PET-OMat-S (machine-learned potential) gives the (100) surface of CaLa2Ni2 [Cmmm] (4.1 Å film) an E_surf of 0.7 J m-2.
HISS+SOC predicts that TaNb3Mo [P-1] has an electronic density of states near the Fermi level (within about 0.2 eV) of 0.884 states/eV per atom.
r2SCAN gives a Sb_{Pb} center in PbCdSn₂Se₄ [P1̄, #2] (1 out of 4) a cell length a of 4.176 Å, a lattice parameter b of 7.317 Å, a c-axis lattice parameter of 7.433 Å, a ⟨d⟩ from the doped site to its 6 NNs of 2.931 Å and a relative change in volume per atom of -0.971 %.
SevenNet-0 (machine-learned potential) gives MoMn₂Ga [P4/mmm, #123] (remark: without LO-TO splitting) a maximum zone-center phonon frequency (no LO-TO splitting) of 258 cm-1.
LDA gives AuInSn [F4̄3m, #216] (remark: without LO-TO splitting) a maximum zone-center phonon frequency (no LO-TO splitting) of 129 cm-1.
HSE06 predicts that an Y_{Ca} center in calcium ruthenium trioxide (CaRuO₃) [P6₃22, #182] (1 out of 6) (remark: doubtful: the cells may differ in a second way, such as a distortion that only some of them made, so their differences needn't come from the stated change) has a ΔE_sub of -3.1 eV.
LDA gives a neutral C interstitial in HfZr4Ag [P4/mmm] (24-atom cell) an electronic density of states near the Fermi level (within about 0.4 eV) of 1.023 states/eV per atom.
r²SCAN+D3(BJ)-ATM gives Mg substituting for Ga (site 1 of 4) in Ga4PSb3 [R3m] (1 in 16) a ΔE_sub of 0.4 eV.
PBEsol gives Ag₂Au₇Cu [Pm, #6] (remark: doubtful: the cell and its end members may not have kept one structure) an alloy formation enthalpy from the P2/m parent compounds Ag₉Cu and Au₉Cu of -36.02 meV/atom.
PBEsol predicts that a (10-10) film of La3RuIn (about 13 Å thick (on the ordered crystal's own axes), with Sc for the outermost La) has a work function Φ of 3.3 eV.
r2SCAN predicts that rubidium dibromoiodate (RbIBr₂) [C2/m, #12] has a conduction-band effective mass of 0.88 m₀.
HSE06 gives a Hg_{Cd} center (site 4 of 7) in Cd₇SSe₂Te₄ [Cm, #8] (1 out of 14) (remark: doubtful: it includes the strain energy of another functional's geometry) a ΔE_sub of 0.9 eV.